Simulation summary

Task: estimate the r2SCAN+rVV10 on r2SCAN geometries result for one impact of a neutral 5 eV Cl atom on Si(100)-(2×1), with one F on each dimer atom (incident along the normal, on a line that passes 1.31 Å from Si 2.5 Å below the top and 0.63 Å from Si 3.9 Å below the top, slab at 0 K) (remark: not checked against measurements; one trajectory, not a mean).
Answer: lasting energy change (of the relaxed slab holding the Cl and whatever left it, at rest, over the untouched slab and the free projectile) -2.26 eV